When LaRhIn5 (P4/mmm, No. 123) is calculated with r²SCAN, the shear modulus is 41 GPa and the elastic modulus is 104 GPa.
We ran GGA-PBE on KCdF3 (Im-3) and found that its volumetric mass density is 4.01 g cm⁻³, its signed distance to the hull of all other phases (positive above) is 7 meV per atom and its E_coh per atom is 3.46 eV per atom.
We ran r²SCANh on BaMgSe2 (R-3m, No. 166) and found that its theoretical E_g is 2.74 eV.
We ran r²SCAN+U on KMo2F6 (I-4m2, No. 119) and found that its net spin moment is 0.11 μB per atom.
When CoNi5Pt (Cm, No. 8) is calculated with r²SCAN, the theoretical E_g is 0.00 eV.
When barium platinate (P63/mmc, No. 194) is calculated with r²SCAN, the volume per atom is 14.4 A^3/atom.
When chromium antimonate (I41md, No. 109) is calculated with PBE+U, the volume per atom is 11.2 A^3/atom.
When Ca7Sb3ON (Cmcm) is calculated with r²SCAN+rVV10, the volume per atom is 24.2 A^3/atom.
When VCo5Ni2 (Pmmm, No. 47) is calculated with r²SCAN, the formation energy per atom is -0.04 eV per atom.
When Cs2NaCuSe6 (C2) is calculated with r²SCAN+rVV10, the theoretical E_g is 0.81 eV.
When ZnNiCo3O8 (R-3m, No. 166) is calculated with r²SCAN+U, the volumetric mass density is 5.32 g cm⁻³, the signed distance to the hull of all other phases (positive above) is 153 meV per atom and the N(E_F) is 0.12 per eV per atom.
We ran r²SCAN on YRhTe (Pnma, No. 62) and found that its K_0 is 103 GPa.
We ran HSE06 on hafnium oxysulfide (P63mc, No. 186) and found that its theoretical minimum vertical gap between the valence and conduction bands is 3.17 eV.
We ran r²SCAN on NaFe(SeO4)2 (C2/m, No. 12) and found that its maximum local magnetic moment is 3.92 Bohr magnetons, its μ_0M is 0.00 T and its lowest energy among non-FM spin configurations, referenced to FM is -13 meV per magnetic atom.
We ran r²SCAN on Li2EuGeS4 (I-42m) and found that its volumetric mass density is 3.70 g cm⁻³, its signed distance to the hull of all other phases (positive above) is -30 meV per atom and its E_coh per atom is 4.04 eV per atom. Measurements on it find a density of 3.694 g/cm³ (tetragonal, 173 K, calculated from X-ray cell).
When SrRhSi (P4/nmm, No. 129) is calculated with GGA-PBE, the net spin moment is 0.00 μB per atom.
When Li3Mn2In3O8 (C222) is calculated with r²SCAN+U, the formation energy per atom is -2.00 eV per atom.
When HfTi2O2 (Cmmm, No. 65) is calculated with r²SCAN, the K_0 is 203 GPa.
We ran r²SCAN on Hf9Re4Fe (P63/mmc, No. 194) (remark: the magnetic order is undecided) and found that its net spin moment is 0.00 μB per atom.
We ran r²SCAN on rubidium hexaiodostannate (P4/mnc, No. 128) and found that its formation energy per atom is -1.02 eV per atom.
We ran GGA-PBE on DyMg7 (R-3m, No. 166) and found that its volumetric mass density is 2.88 g cm⁻³, its signed distance to the hull of all other phases (positive above) is 21 meV per atom and its N(E_F) is 0.47 per eV per atom.
We ran r²SCAN on Mn4Co3Al (R3m, No. 160) and found that its maximum local magnetic moment is 3.29 Bohr magnetons, its μ_0M is 1.20 T, its modulus of the electron spin polarization P(E_F) is 100 % and its lowest energy among non-FM spin configurations, referenced to FM is -128 meV per magnetic atom.
We ran r²SCAN+rVV10 on monoclinic MnSb2S4 (C2/m, No. 12) and found that its V_avg (vs. Li, lower cutoff 0.05 V) is 1.44 V, its gravimetric Li capacity (0.05 V lower cut-off) is 879 mAh/g and its relative volume change upon reaction with lithium down to 0.05 V is 115 %.
When (H3O)Cl·H2O (Pm, No. 6) is calculated with r²SCAN+rVV10, the net spin moment is 0.00 μB per atom.
When BaPbMnO4 (I4mm, No. 107) is calculated with r²SCAN, the net spin moment is 0.00 μB per atom.
When perovskite sodium antimonate is calculated with r²SCAN, the ε_∞ (r2SCAN) is 3.86.
When Cs2Pd3Se5 (Cm, No. 8) is calculated with HSEsol, the formation energy per atom is -0.77 eV per atom.
When lanthanum monogermanide (Cmcm, No. 63) is calculated with r²SCAN, the volumetric mass density is 6.52 g cm⁻³, the signed distance to the hull of all other phases (positive above) is -12 meV per atom, the E_coh per atom is 4.85 eV per atom and the N(E_F) is 0.63 per eV per atom.
We ran r²SCAN+rVV10 on zinc-blende AlAs (F-43m) and found that its theoretical E_g is 1.75 eV. As measured, it has a band gap of 2.16 eV (298 K).
When AgAsS2 (Cc, No. 9) is calculated with GGA-PBE, the volumetric mass density is 4.35 g cm⁻³, the signed distance to the hull of all other phases (positive above) is 35 meV per atom and the E_coh per atom is 3.00 eV per atom. When AgAsS2 (smithite, C2/c) is measured, the density is 4.88 g/cm³ (directly measured on mineral).
We ran GGA-PBE on Cu2HgSnS4 (I-42m) and found that its net spin moment is 0.00 μB per atom.
When KGeCl5 (P4/m, No. 83) is calculated with r²SCAN+rVV10, the volumetric mass density is 2.43 g cm⁻³, the signed distance to the hull of all other phases (positive above) is 200 meV per atom and the E_coh per atom is 2.94 eV per atom.